Simulation summary

Crystal & Symmetry & Theory & Remark & Net magnetic moment [μB/atom] \\
\hline
Sb1 Sn1 Ti1 & Fddd & PBEsol & - & 0.00 \\
chalcopyrite copper aluminium disulphide & - & r²SCAN+rVV10 & - & 0.00 \\
F6 Mg1 Mn1 & R-3 & r²SCAN+U & the magnetic order is undecided & 0.38 \\
Ca1 Nb4 O6 & P4/mmm & r²SCAN & - & 0.00 \\
ThNCl & P4/nmm & r²SCAN+rVV10 & - & 0.00 \\
chromium titanium aluminium carbide (TiCr2AlC2) & P63/mmc & r²SCAN & - & 0.00 \\
C1 Nd3 Tl1 & Pm-3m & r²SCAN & 4f moments left out & 0.00 \\
Ca1 Na2 O12 P4 & P4/nbm & PBE0 & - & 0.00 \\